Simulation summary

crystal & system & method & remark & Fermi contact coupling of 95Mo at the atom carrying the most spin, charge state +1 [MHz] \\
\hline
S vacancy near the interface of amorphous Al₂O₃ on one-layer MoS₂ & monolayer MoS₂ side of interface 2, 1.5 Å in, site with 3 Mo neighbours & HSE06+D3(BJ) & one site in one model; this method missed its lab check & -24.8 \\
Cl on S's site with added H near the interface of amorphous HfO2 on monolayer MoS2 & located in the single layer of MoS₂, 1.3 Å off interface #1 & HSE06+D3(BJ) & one site in one model; this method missed its lab check & 74.0 \\